[r²SCAN+U] MnV3O5 (No. 2): energy above the convex hull of competing phases = 29 meV atom⁻¹
[an independent-particle absorption spectrum (r²SCAN, shifted to HSE06's gap)] lithium metaborate (No. 33), gap: HSE06, wavelength: 589, thickness: 500: calculated energy of the absorption threshold above the fundamental gap = 0.47 eV, spread in the absorption edge across light polarizations = 0.31 eV, absorption coefficient at 589 nm = 0.00 per μm, theoretical maximum solar cell efficiency for a film 500 nm thick = 0.0 %, RI at 589 nm = 1.65, birefringence at 589 nm = 0.004
[r2SCAN meta-GGA] RhPdSi (No. 62): ρ = 9.54 g cm⁻³, energy above the convex hull of competing phases = -7 meV atom⁻¹, E_coh = 5.49 eV/atom, total density of states (TDOS) at E_F = 0.46 per eV per atom
[DFT (PBE)] BaBiO2Br (Cmcm): E_f = -1.95 eV/atom